Simulation summary

Crystal  Space group  Method  Cell volume per atom [A^3/atom]
LiCr2AsO6  R3, No. 146  r²SCAN+U  9.5